Computed values

Formula  Space group  Method  Remark  Enthalpy of formation [eV/atom]
Ca$_{2}$MgNBi  P4/mmm  DFT (LDA)  -  -1.06
In$_{3}$Ga$_{2}$AlP$_{6}$  P$\bar{4}$m2  PET-OMat-S (machine-learned potential)  -  -0.34
Sn$_{2}$GePb$_{5}$  Cmm2  r2SCAN+SOC  -  0.14
Cd$_{2}$Zn$_{3}$S$_{2}$Te$_{3}$  R3m  r2SCAN+SOC  doubtful: it includes the strain energy of another functional's geometry  -0.62
ordered Mg$_{0.375}$Cd$_{0.625}$S  R3m  DFT-PBEsol  -  -0.93
HfTiZnIn  P4mm  DFT-PBEsol  -  -0.20
NiPt$_{3}$Si$_{8}$  Pm$\bar{3}$m  hybrid DFT (HSE06)  -  -0.44
SrRuCoAs$_{2}$  I$\bar{4}$m2  DFT (r2SCAN)  -  -0.68
NbZnCu$_{4}$  F$\bar{4}$3m  MS1  -  0.07
InAl$_{2}$P$_{2}$Sb  I$\bar{4}$m2  DFT (r2SCAN)  -  -0.41
HfTiSi  I4/mmm  optB88-vdW  -  -0.69
Al$_{5}$N$_{2}$As$_{3}$  R3m  SevenNet-0 (machine-learned potential)  -  -0.48
K$_{2}$SnTaO$_{6}$  Fm$\bar{3}$m  SCAN+rVV10  -  -2.30
ordered Ti$_{4}$Zn$_{0.5}$Cd$_{0.5}$  Cmmm  hybrid DFT (HSE06)  -  -0.01
Cd$_{4}$SeO$_{3}$  P$\bar{4}$3m  DFT-PBEsol  -  -0.83
Y$_{3}$NiIn$_{2}$Al$_{3}$  P$\bar{6}$2m  DFT (r2SCAN)  -  -0.62
NbRhNi$_{2}$  P4/mmm  rSCAN  -  -0.38
Be$_{4}$CdTe$_{5}$  I$\bar{4}$m2  DFT-PBEsol  -  -0.32
Ca2InSn  P4/mmm  OFR2  -  -0.59
Ca4Pd4ZnCd  C2/m  r2SCAN+SOC  doubtful: it includes the strain energy of another functional's geometry  -0.69
Ir2PtAl4  R-3m  DFT (LDA)  doubtful: it includes the strain energy of another functional's geometry  -0.92
Ge$_{2}$MnSe$_{4}$  R$\bar{3}$m  SOGGA  doubtful: it includes the strain energy of another functional's geometry  -0.31
Pd$_{3}$AgCu$_{2}$  P4/mmm  hybrid DFT (HSE06)  -  -0.18
KRbLaYTe$_{4}$  P2/m  DFT-PBEsol  -  -1.41
V6SnGe  Pm-3  TM  -  -0.29
Nb$_{6}$PdRh  Pm$\bar{3}$  DFT-PBEsol  -  -0.23
NbAu$_{3}$  P4/mmm  DFT (LDA)  -  -0.15
ordered Cd0.5Hg0.5Se0.25S0.25Te0.5  Pm  MS2  doubtful: it includes the strain energy of another functional's geometry  -0.29
TiVSn$_{2}$O$_{8}$  Immm  hybrid DFT (HSE06)  -  -2.26
LaNiGe$_{2}$  R$\bar{3}$m  r2SCAN+rVV10  -  -0.74
BaCaOS  P63mc  SevenNet-0 (machine-learned potential)  -  -2.36
Lu$_{2}$S$_{2}$BrI  Pmm2  r2SCAN+D4  -  -2.27